DFT results

1. FeCl₂ + O⁻ channel of DEA to gaseous FeOCl₂: r2SCAN-D4//ωB97X-D3(BJ) (remark: not checked against measurements) thermochemical threshold at 0 K 1.76 eV
2. amorphous Ga2O3, O atom (bonded to 3 Ga; 3.60 Å from the defect) at an O vacancy (charge +2; the missing O was bonded to 3 Ga; nearest metals Ga at 2.4 Å, Ga at 2.4 Å, Ga at 3.0 Å, Ga at 3.2 Å and Ga at 3.5 Å): HSE06 on r2SCAN geometries (remark: such values missed their lab check; a learned potential made the glass; includes a lasting rearrangement of the glass) ¹⁷O quadrupole coupling C_Q (eQV_zz/h) 6.11 MHz
3. the transition state of the gas-phase reaction HF + Si(NH2)4 → NH3 + SiF(NH2)3, singlet path; second reactant: a molecular model of an amino group; surface modeled: silicon nitride: ωB97X-D3(BJ) abs(ν_imag) 333 cm⁻¹, sum of Hirshfeld atomic charges Σq over the fragment from reactant 1 -0.25 e
4. O(2×1)/Mo(110) with threefold-hollow adsorption at θ_O = 0.5, C atom (bonded to H and 2 C; C-C 1.37 to 1.44 Å; one of 2 alike) of intact adsorbed MgCp2, θ = 0.89 nm⁻²: r2SCAN ΔSCF on r2SCAN+rVV10 geometries (remark: its lab check passed, but had no case like this; partly dissociated, with a bond stretched by over 18%) BE(C 1s) relative to the Fermi edge with single-line experimental calibration 284.00 eV